the gas-phase reaction SiEt(NMe2)3 → Si(NMe2)3 + Et was studied in PBE0-D3(BJ), where its BDE at 298 K equals 349.8 kJ/mol and its ΔS(298 K, 1 bar) for the reaction equals 211 J/(mol K).
the dissociation of adsorbed CH3CC into adsorbed CH2CC and H on the Ni/Si-terminated NiSi(111) surface was studied in optB88-vdW//rev-vdW-DF2 (remark: the same calculation in rev-vdW-DF2 missed its lab check), where its Ea from the adsorbed reactant equals 0.73 eV.
Within DD-r2SCAN, C on Si's site next to interstitial H in β-Si3N4 in P63/m (net spin 1 μB at charge 0 and 0 μB at charge -1, in a metastable form at charge 0) (remark: it has rearranged away from the named sites; one charge is never the lowest (negative U); from an extrapolated curve; such barriers missed their lab check, and real ones can be far lower) is found to have a classical hole capture barrier at charge -1 from the configuration coordinate diagram of 0.67 eV.
Within RPBE ΔSCF on r2SCAN+rVV10 geometries, a Cl atom (in Cl3Ti; bonded to Ti, and to Ru of the surface; one of 2 alike) of the adsorbed product of the step TiCl4 → TiCl3* + Cl* on Ru(0001) slab with an ordered (2×2) overlayer of O adatoms in threefold hcp positions (¼ monolayer) (adsorbate coverage of 0.99 per nm²) (remark: its lab check passed, but had no case like this; the product may have lower forms) is found to have a binding energy of the Cl 2p3/2 photoemission line (zero at the Fermi level, calibrated using one measured line) of 198.21 eV.
one added water molecule (whole or as two hydroxyls) in amorphous Ga-Zn oxide (Ga:Zn = 2:1) (at a site beside a void where it rests at charge 0 as two hydroxyls, with O bonded to Zn at 1.98 Å, Zn at 2.31 Å, and O bonded to Ga at 1.91 Å, Zn at 1.98 Å) was studied in r²SCAN (remark: a learned potential made the glass; not checked against measurements, and a related check on crystals missed; one site in one model; includes a lasting rearrangement of the glass), where its energy difference ΔE (two hydroxyls minus intact molecule) equals 0.00 eV.
K on Si's site in 3C-SiC in F-43m (with the pure elements as reservoirs) was studied in rev-vdW-DF2 with HSE06 band edges (remark: not converged with the cell's size; not checked against measurements), where its energy of defect formation with the Fermi level at the gap centre equals 9.71 eV and its q minimizing the formation energy E_f(q) at EF = Eg/2 above the VBM equals 0.00 e.
Within rev-vdW-DF2//r2SCAN+rVV10, the reaction O-[C3H9Si]* + MoF6 → O-MoF5* + [C3H9Si]F at a full inhibitor layer of (dimethylamino)trimethylsilane (bound by SiMe3(NMe2) + H* → SiC3H9* + C2H7N; 2.7 per nm²) on a-Al2O3 slab with 7.2 surface OH per nm² (1.11 nm² surface unit cell) (remark: not checked against measurements; one patch of a glass that a learned potential made; the slab has a lower form) is found to have an apparent activation energy relative to the separated reactants of 0.74 eV, a ΔE‡ (from the adsorbed state) of 1.10 eV, a ΔE_rxn (separated reactants → adsorbed products) of -0.85 eV and a ΔE_rxn (separated reactants → separated products) of -1.06 eV.
Within r2SCAN ΔSCF on r2SCAN+rVV10 geometries, a surface Si atom (bonded to 3 Co and 3 Si, and to Cl of the adsorbate; 0.1 Å below the adsorbate-free surface's top heavy atom) beside adsorbed atomic Cl on clean Si-Co-Si trilayer-terminated CoSi2(111) (adsorbate coverage of 0.91 per nm²) (remark: its lab check passed, but had no case like this) is found to have a binding energy of the Si 2p3/2 photoemission line (zero at the Fermi level, calibrated using one measured line) of 99.50 eV, a Si 2p3/2 chemical shift referenced to the substrate's own Si 2p3/2 line of 0.12 eV, a Si 2p3/2 BE shift from the substrate line (initial-state part only) of 0.22 eV and a Si 2p3/2 final-state shift vs. the substrate line of -0.10 eV.
the gas-phase dissociative electron attachment e⁻ + InCl3(NHMe2) → InCl3⁻ + HNMe2 was studied in B2GP-PLYP-D3(BJ)//ωB97X-D3(BJ) (remark: not checked against measurements), where its thermochemical onset at 0 K equals -0.85 eV.
Within r2SCAN+rVV10, the reaction O-H* + AlMe2(OiPr) → O-AlMe(OiPr)* + CH4 (AlMe2(OiPr) = isopropoxodimethylaluminium) on a-HfO2 slab with 6.7 surface OH per nm² (1.19 nm² surface unit cell) (remark: one patch of a glass that a learned potential made) is found to have a bond distance of the new Al-O bond in the final state of 1.84 Å.
Within r2SCAN+rVV10//rev-vdW-DF2, Ti(CH3)2(a) → Ti(CH3)(a) + CH3(a) on the Si-terminated (111) surface of TiSi2 with the C54 structure (remark: the same calculation in rev-vdW-DF2 missed its lab check; the saddle is mainly another motion than the bond's breaking) is found to have an Ea from the adsorbed reactant of 0.55 eV.
An In atom (bonded to 5 O; to 6 O without the defect; 2.14 Å from the defect) at an O vacancy (charge 0; the missing O was bonded to 3 In and 1 Zn; nearest metals Zn at 1.8 Å, In at 1.9 Å, In at 2.1 Å, In at 2.2 Å and In at 3.6 Å) in amorphous 2:1:1 indium-gallium-zinc oxide was studied in HSE06 on r2SCAN geometries (remark: such values missed their lab check, which had only other elements; a learned potential made the glass; includes a lasting rearrangement of the glass; the sign means little, as η is near 1), where its indium-115 quadrupolar coupling C_Q equals 175 MHz.
F/Rh(100) (fcc) with one F adatom per cell (surface cell area 116 Å²) was studied in PBEsol + Boltzmann transport (remark: the same calculation in r2SCAN missed its lab check), where its diffuse scattering fraction 1 - p (0 for specular scattering) equals 0.489, its surface-scattering contribution to the resistivity–thickness product per surface, thick-film limit equals 3.28 μΩ cm nm, its effective diffuse-scattering area per defect equals 12.5 Å² and its Δ(ρt) relative to the clean surface, per defect per nm² equals 0.84 μΩ cm nm.
Within r²SCAN, an O atom (bonded to 2 In, 1 Ga and 1 Zn at 1.89 to 2.31 Å) in amorphous InGaZnO4 of low density (5.24 g/cm³) (defect-free, quenched sample 7) (remark: such values missed their lab check; a learned potential made the glass; the sign means little, as η is near 1) is found to have a C_Q(¹⁷O) of -2.03 MHz and a quadrupole asymmetry parameter η of 0.97.
the gas-phase reaction CH3CHCCCH2 → CH3CCCCH + H2 was studied in ωB97M(2)//PBE0-D3(BJ) (remark: the same calculation in ωB97M-V missed its lab check on main-group barriers), where its activation enthalpy ΔH‡ at 298 K, one step equals 335.9 kJ/mol.
*BH3 → *BH2 + *H over Co(0001) was studied in optB88-vdW//rev-vdW-DF2 (remark: the same calculation in rev-vdW-DF2 missed its lab check), where its Ea from the adsorbed reactant equals 0.34 eV and its transition-state energy relative to the gas-phase reactant equals -1.80 eV.
the aqueous oxidation of the Ge-Si bond of Ge(SiH3)(OH)2-SiH3 (a cluster model of SiGe) by H2O2 (2 further explicit waters, etchant at 1 mol/L, multistep oxidation) was studied in PBE0-D3(BJ)/SMD//B3LYP-D4 (remark: this method missed its lab check; in ωB97M-V/SMD it lies below a neighboring minimum, so is no barrier from that side), where its first transition-state Gibbs energy referenced to infinitely separated reactants (silicon–oxygen bond formation and 2 hydrogen transfers, 25 °C) equals 71.9 kJ/mol and its ΔG‡(TS2, H transfer) measured from the separated reactants at 25 °C equals 72.6 kJ/mol.
Within scalar-relativistic Hartree-Fock, an isolated neutral Zn–Sb atom pair (head-on impact, CM-frame energies, lowest electronic state obtained) (remark: not checked against measurements) is found to have a classical turning point at 1000 eV of 0.636 Å and a classical turning point at 3000 eV of 0.4575 Å.
interstitial hydrogen in amorphous indium gallium zinc oxide (In:Ga:Zn = 2:3:1) (model 4 (174 atoms/cell)) was studied in HISS (remark: a learned potential made the glass; not checked against measurements), where its depth of the (+1/-1) level below the conduction band edge with each charge state at its most stable site and only the hydride counted at -1 equals -0.65 eV and its trap depth below EC of the (+1/-1) level, with the energetically preferred site taken for each charge equals -0.33 eV.
Within optB88-vdW//rev-vdW-DF2, the reaction Ru(acac)2(CO)2(g) + 10 SiHCl3(g) → RuSi(s) + 5 SiCl4(g) + 4 SiCl2(g) + 5 C2H2(g) + 2 CO(g) + 2 H2(g) + 2 HCl(g) + 4 H2O(g) (acac: acetylacetonate) (remark: this method missed its lab check, putting depositions too far uphill) is found to have a reaction energy (electronic) of 20.15 eV, a free energy change of the reaction at 200 °C, 1 bar of each gas of 10.12 eV, a free energy change of the reaction at 300 °C, 1 bar of each gas of 8.20 eV and a free energy change of the reaction at 400 °C, 1 bar of each gas of 6.30 eV.
Within RPBE + Boltzmann transport with electron-phonon scattering, full-Heusler SnNi2Lu (remark: the same calculation in r2SCAN missed its lab check) is found to have a resistivity due to electron-phonon scattering at 295 K of 44.6 μΩ·cm and an electron mean free path λ at 295 K, from the ρλ product and the phonon-limited resistivity of 2.79 nm.
Within rev-vdW-DF2, Mg in place of one Cu atom in the top plane of the Cu(111) surface (remark: this method missed its lab check on pure metals) is found to have a Mg_Cu defect formation energy with chemical potentials from solid Mg and solid Cu of -0.66 eV and an impurity segregation energy, E(this site) − E(same site type 4.1 Å deep) of -0.57 eV.
The reaction Sn* + 4 F* + SiH4(g) → Sn vacancy + SnHF3(g) + SiH3F(g) at a top Sn atom (originally bonded to 6 F) on (001) surface of SnF4 (surface unit cell of 1.65 nm²) was studied in RPBE//r2SCAN+rVV10 (remark: r2SCAN+rVV10 missed its lab check on which materials etch), where its overall ΔE per removed atom equals 0.54 eV.
Within ωB97M-V//r2SCAN+rVV10, tricarbonyl(2,3-dimethylbutadiene)ruthenium adsorbed on Si(100)-(2×1) with two H per dimer, one on each dimer atom (1.18 nm² surface unit cell) (remark: not checked against measurements) is found to have an adsorption energy for molecular (undissociated) adsorption, negative if favourable of -0.68 eV.